| compound | space group | case | theory | remark | result |
|---|---|---|---|---|---|
| Zn2SiGeN4 | Pc, monoclinic | +2% (001) biaxial strain, out-of-plane dimension fixed | DFT (PBEsol) | - | harmonic average of the effective mass of holes over crystal directions 1.090 m_e; average in-plane normal stress (+ tensile, − compressive) 8.637 GPa |
| PbBi2Se4 | - | sheet, +3% uniaxial strain in its plane, at right angles to a shortest lattice vector | DFT (PBEsol) | - | harmonic average of the effective mass of holes over crystal directions 0.660 m_e; strain energy per atom 4.638 meV/atom; 2D uniaxial stress σ (positive in tension) 2.407 N/m |
| Pb3ZrTi2O9 | Cm | - | WC | - | harmonic average of the effective mass of holes over crystal directions 0.523 m_e |
| zirconium titanate | P21/m, monoclinic | - | DFT (PBEsol) | doubtful: the cell's symmetry or starting geometry may have kept it from a lower structure | harmonic average of the effective mass of holes over crystal directions 2.005 m_e |
| cotunnite-type SnCl2 | Pnma | +1.5% biaxial strain in the (100) plane | vdW-DF | - | harmonic average of the effective mass of holes over crystal directions 2.323 m_e; strain energy per atom 1.263 meV/atom; average in-plane normal stress (+ tensile, − compressive) 0.443 GPa |
| CaSrTi2O6 | Amm2, orthorhombic | under biaxial strain of -2% in the (001) plane | r2SCAN meta-GGA | - | harmonic average of the effective mass of holes over crystal directions 1.260 m_e; average in-plane normal stress (+ tensile, − compressive) -7.990 GPa |
| Pb3Sn2ZnSe6 | P4mm, tetragonal | - | r2SCAN meta-GGA | doubtful: the gap is so narrow that the bands may be inverted | harmonic average of the effective mass of holes over crystal directions 0.125 m_e |
| Mg2ZnO3 | P-3m1, trigonal | - | AM05+U | - | harmonic average of the effective mass of holes over crystal directions 1.139 m_e |
| WMo3S8 | Pmm2, orthorhombic | - | DFT-LDA | - | harmonic average of the effective mass of holes over crystal directions 0.751 m_e |
| YGa2AlN4 | I-4m2, tetragonal | - | r2SCAN meta-GGA | - | harmonic average of the effective mass of holes over crystal directions 0.378 m_e |
| scandium aluminate | Cm, monoclinic | - | mBJ | doubtful | harmonic average of the effective mass of holes over crystal directions 2.277 m_e |
| PbCdSSe | R3m, rhombohedral | - | DFT (PBE) | - | harmonic average of the effective mass of holes over crystal directions 0.552 m_e |
| LaCN2Cl | P21/m, monoclinic | - | DFT (PBEsol) | doubtful | harmonic average of the effective mass of holes over crystal directions 0.853 m_e |
| NaAgLi2H8N4 | C2 | - | PBE+D3(BJ) | doubtful | harmonic average of the effective mass of holes over crystal directions 1.810 m_e |
| thortveitite-type magnesium pyroarsenate | C2/m, monoclinic | - | DFT (PBE) | doubtful | harmonic average of the effective mass of holes over crystal directions 1.349 m_e |
| lithium tetrabromopalladate(II) | P4/mmm, tetragonal | - | DFT-LDA | - | harmonic average of the effective mass of holes over crystal directions 1.250 m_e |
| cesium silver antimony iodide | Fm-3m, cubic | - | r2SCAN meta-GGA | - | harmonic average of the effective mass of holes over crystal directions 0.311 m_e |
| cubic perovskite cesium cadmium fluoride | - | under biaxial strain of +3% in the (111) plane | DFT (PBEsol) | doubtful | harmonic average of the effective mass of holes over crystal directions 1.055 m_e |
| iron trigallide | P42/mnm, tetragonal | under biaxial strain of +1.5% in the (001) plane | DFT (PBE) | - | harmonic average of the effective mass of holes over crystal directions 1.200 m_e; strain energy per atom 3.622 meV/atom; average in-plane normal stress (+ tensile, − compressive) 2.544 GPa |
| Ga3AlO6 | Cm | +3.6% uniaxial strain along [100], other dimensions held | DFT (PBEsol) | doubtful | harmonic average of the effective mass of holes over crystal directions 3.785 m_e |
| ScYTa2O8 | C2 | - | DFT (PBEsol) | - | harmonic average of the effective mass of holes over crystal directions 1.982 m_e; Voigt–Reuss–Hill shear modulus 70.77 GPa; Young's modulus E in the Hill approximation 186.3 GPa; ν_VRH 0.316; longitudinal sound velocity vl (polycrystalline) 5.918 km s⁻¹ |
| InGaAl2O6 | R3, rhombohedral | under biaxial strain of -1% in the (0001) plane | DFT (PBE) | doubtful | harmonic average of the effective mass of holes over crystal directions 2.078 m_e |
| potassium bromide | Pm-3m, cubic | - | optB86b-vdW | - | harmonic average of the effective mass of holes over crystal directions 1.057 m_e |
| BAl5N5P | P3m1 | +2.4% uniaxial strain along [0001], other dimensions held | DFT-LDA | - | harmonic average of the effective mass of holes over crystal directions 0.394 m_e; strain energy per atom 6.790 meV/atom; uniaxial normal stress (compression negative) 9.079 GPa |
| BaAlSiH | P3m1 | - | DFT (PBE) | doubtful | harmonic average of the effective mass of holes over crystal directions 0.707 m_e |
| InGaAl2Sb4 | Pmm2, orthorhombic | at 4 GPa | DFT (PBE) | - | harmonic average of the effective mass of holes over crystal directions 0.135 m_e |
| RuSbS | P21/c | -0.75% uniaxial strain along [010] | GLLB-SC | doubtful | harmonic average of the effective mass of holes over crystal directions 0.645 m_e |
| AgCdVO4 | Pnma, orthorhombic | -3.6% strain applied along the [001] axis | LAK | - | harmonic average of the effective mass of holes over crystal directions 1.881 m_e |
| SrCaTiO4 | I4mm | -3% biaxial strain in the (001) plane | DFT (PBE) | doubtful | harmonic average of the effective mass of holes over crystal directions 1.543 m_e |
| Sr2MgGe2O7 melilite | - | -0.5% strain applied along the [001] axis | rSCAN | doubtful | harmonic average of the effective mass of holes over crystal directions 6.189 m_e |
| Mg6SeSTe4 | C222, orthorhombic | - | DFT (PBE) | doubtful | harmonic average of the effective mass of holes over crystal directions 0.460 m_e |
| CsLiZnF4 | P4/mmm, tetragonal | at 4 GPa | DFT (PBE) | - | harmonic average of the effective mass of holes over crystal directions 1.542 m_e |